Computed values

Q: What does DFT (PBEsol) give for SrCuAs in #194?
A: The DOS within ~0.2 eV of EF is 0.106 states/eV per atom, the G_VRH is 44.99 GPa, the VRH Young's modulus is 109.7 GPa, the single-crystal elastic constant C11 is 152.8 GPa, the single-crystal elastic constant C12 is 38.74 GPa and the single-crystal elastic constant C13 is 34.12 GPa.

Task: estimate the r²SCAN-L result for ZnLaSn in #129.
Answer: DOS within ~0.2 eV of EF 0.566 states/eV per atom

Q: What does LDA (VWN) give for L11 PtCu in #166 (6 GPa)?
A: The DOS within ~0.2 eV of EF is 0.420 states/eV per atom and the average vF is 7.449 10⁵ m/s.

Q: What does r²SCAN+rVV10 give for VB3 in #166 (cell parameters taken from WB3)?
A: The DOS within ~0.2 eV of EF is 0.436 states/eV per atom.

Q: What does DFT (PBEsol) give for In2AlNAs2 in P3m1 (on the lattice of In2AlNSb2)?
A: The DOS within ~0.2 eV of EF is 0.150 states/eV per atom.

Q: What does r²SCAN+rVV10 give for MnSnTaS6 in #156?
A: The DOS within ~0.2 eV of EF is 0.280 states/eV per atom, the spin polarization near the Fermi level is 24.22 % and the largest single-site spin moment (m_max) is 3.261 Bohr magnetons.

Q: What does DFT-LDA give for Ti2TaW5 in #12 (under biaxial strain of +4.5% in the (001) plane)?
A: The DOS within ~0.2 eV of EF is 0.827 states/eV per atom.

Q: What does OFR2 give for Ti4CSb2P in #164?
A: The DOS within ~0.2 eV of EF is 0.660 states/eV per atom.